formula	symmetry	case	method	remark	result
2H-barium nickelate	#194	nickel interstitial (Niᵢ)	r2SCAN with HSE06 band edges	-	ε(+/2+) − Ev 1.96 eV; Ec − ε(+/2+) 1.29 eV; ε(2-/-) − Ev 2.88 eV; Ec − ε(2-/-) 0.37 eV
CdGaPS	R3m	F on S's site	r2SCAN with HSE06 band edges	further charges may be stable	ε(-/+) − Ev 1.51 eV; Ec − ε(-/+) 0.62 eV
V2O(PO4)	I41/amd	(110) surface, ending in half a plane of OP over V2O4	DFT-r2SCAN	-	outward shift δz of outer P atoms with respect to mid-slab -0.05 Å; outward shift δz of outer O atoms with respect to mid-slab -0.17 Å
HoPd₂Ge₂	#139	neutral holmium vacancy (VHo), Ho-rich	DFT-r2SCAN	-	defect formation enthalpy ΔHf 4.11 eV
Mg₂HgCdSe₄	#121	(110) slab, Mg₂Se₂-terminated, with HgCdSe₂ beneath, from the bulk band edges	r2SCAN+rVV10	-	E_vac − E_CBM 4.47 eV
ordered Mg₀.₂Cd₀.₈Te	#119	iron at the magnesium position (FeMg)	r2SCAN+rVV10 with HSE06 band edges	-	photoluminescence linewidth at 300 K for recombination of a conduction-band electron with the defect in charge state +1 0.21 eV
Sr₃CuPtO₆	#15	(001) slab, O-terminated, with SrCu beneath, from the bulk band edges	DFT-HSE06	-	E_vac − E_CBM 1.51 eV
3C-silicon carbide	-	migration of the chlorine interstitial, charge state +1	DFT-r2SCAN	-	migration barrier in all three dimensions 1.62 eV